Calculated properties

compound	space group	system	functional	remark	result
cubic CdCu₄Zr	F4̄3m, No. 216	-	RPBE	-	Ead of C using RPBE 2.83 eV
monoclinic Sn₃PbIr₂Ge₂	P2₁/c, No. 14	(100) slab	RPBE	-	Ead of C using RPBE 4.01 eV; E_ads of CH₃ (RPBE) 1.13 eV; DFT-RPBE adsorption energy of atomic carbon minus that of CH₃ 2.89 eV
tetragonal NiTbGe	I4₁md, No. 109	(112) slab	RPBE	-	Ead of C using RPBE 2.13 eV
orthorhombic NiMg₂B₆	Pbam, No. 55	(001) slab	RPBE	-	Ead of C using RPBE 4.53 eV
cubic AuPt₄U	F4̄3m, No. 216	(111) slab	RPBE	-	Ead of C using RPBE 2.50 eV; E_ads of CH₃ (RPBE) 0.42 eV; DFT-RPBE adsorption energy of atomic carbon minus that of CH₃ 2.08 eV
hexagonal CuPtCa₂As₂	P6̄m2, No. 187	(101̄2) slab	RPBE	-	Ead of C using RPBE 3.06 eV
orthorhombic CoHoC₂	Amm2, No. 38	(100) slab	RPBE	-	Ead of C using RPBE 2.45 eV; E_ads of CH₃ (RPBE) 0.05 eV; DFT-RPBE adsorption energy of atomic carbon minus that of CH₃ 2.39 eV
cubic Ru₄BaSb₁₂	Im3̄, No. 204	(100) slab, slab: large	RPBE	-	Ead of C using RPBE 2.91 eV; Ead of O using RPBE 0.36 eV; RPBE adsorption energy of C relative to that of O 2.55 eV
monoclinic Pt₃NiSi₄	Pm, No. 6	(011) slab	RPBE	-	Ead of C using RPBE 3.19 eV; Ead of O using RPBE -0.23 eV; RPBE adsorption energy of C relative to that of O 3.42 eV
TiTa6V12WS38	P1	(001) surface	RPBE	relaxed again to a c axis 8% longer than its try's	Ead of C using RPBE 4.13 eV
L21 ZnNi₂Ge	-	(110) slab	RPBE	-	Ead of C using RPBE 3.00 eV; E_ads of CH₃ (RPBE) 1.19 eV; DFT-RPBE adsorption energy of atomic carbon minus that of CH₃ 1.81 eV
PtInSn	P4/mbm	(110) surface	RPBE	-	Ead of C using RPBE 3.75 eV; E_ads of CH₃ (RPBE) 0.86 eV; DFT-RPBE adsorption energy of atomic carbon minus that of CH₃ 2.90 eV